Computed values

optB86b-vdW gives a (10-10)-oriented surface of HfZr2N3 (space group P-3m1) (11.1 Å film) a DOS within ~0.2 eV of EF of 0.394 states/eV per atom. PBE predicts that SrZnAlSi2 (space group P3m1) has a DOS within ~0.2 eV of EF of 0.372 states/eV per atom, a GH of 25.91 GPa, an E_VRH of 67.15 GPa, a C11 of 97.11 GPa, a C12 of 39.99 GPa and a C13 of 32.24 GPa. PBEsol predicts that the (001) surface of Ti4VN5 (space group Immm) (14.8 Å film) has a DOS within ~0.2 eV of EF of 0.463 states/eV per atom. LDA predicts that a (100)-oriented surface of D022 titanium trialuminide (space group I4/mmm) (7.7 Å film) has a DOS within ~0.2 eV of EF of 0.761 states/eV per atom. LDA+SOC gives the (0001) surface of hcp Ag (space group P63/mmc) (14.4 Å film) a DOS within ~0.2 eV of EF of 0.308 states/eV per atom. r2SCAN predicts that ZrTiN2 (space group P-6m2) has a DOS within ~0.2 eV of EF of 0.283 states/eV per atom. PBE gives the (100) surface of PdAu (space group P4/nmm) (7.2 Å film) a DOS within ~0.2 eV of EF of 0.972 states/eV per atom. r2SCAN+SOC gives a (110)-oriented surface of face-centered cubic thorium (8.8 Å film) a DOS within ~0.2 eV of EF of 1.406 states/eV per atom. PBEsol predicts that a (100)-oriented surface of SrAg2As2 (space group P4/nmm) (11.0 Å film) has a DOS within ~0.2 eV of EF of 0.255 states/eV per atom. PBE+D3(BJ) gives an isolated sheet of HfSTe (space group P3m1) (2 layers) a DOS within ~0.2 eV of EF of 0.221 states/eV per atom. PBE gives Y2Re2AlSb (space group Amm2) a DOS within ~0.2 eV of EF of 0.685 states/eV per atom. LDA gives a (100)-oriented surface of RuIrO4 (space group P-42_1m) (4.5 Å film) a DOS within ~0.2 eV of EF of 0.914 states/eV per atom.